Calculated properties

compound	system	method	remark	result
aqueous conversion of [NbO(H3SiO4)2(OH)(H2O)2] (distorted octahedral, singlet, ligand bound by 2 O, protonated at O ×6) to [NbO(H3SiO4)2(OH)(H2O)] (octahedral, singlet, ligand bound by 2 O and 1 OH, protonated at O ×5 and coordinated O)	balanced by liquid water; ligand, in any protonation state: silicate	r2SCAN-D4/SMD//B3LYP-D4 with no outer waters	not checked against measurements	standard free energy change ΔG° at 25 °C 18.5 kJ mol⁻¹
cleavage of the Ge–Si bond by aqueous NH2O⁻ in the Ge(SiH3)2(OH)-SiH3 cluster model of SiGe	3 further explicit waters, etchant at 1 mol/L, associative path	ωB97M-V/SMD//B3LYP-D4	this method missed its lab check; ωB97M-V's barriers for Ge and SiGe are far above those from measured etch rates	effective activation Gibbs energy at 25 °C (maximum rise above the lowest preceding minimum, reactants included) 85.0 kJ mol⁻¹; lg(k/s⁻¹) per bond from Eyring theory at 25 °C and c(etchant) = 1 mol/L -2.1; per-bond log_10(k_TST/L mol⁻¹ s⁻¹) at 25 °C in the dilute limit -2.1